First-principles data

LDA predicts that HfGe2SiO8 (Pmmm) has a hole effective mass (harmonic mean over directions) of 1.764 m₀. PW91 predicts that Li4AsH (I41/a) (-1.5% uniaxial strain along [001]) has a hole effective mass (harmonic mean over directions) of 1.042 m₀.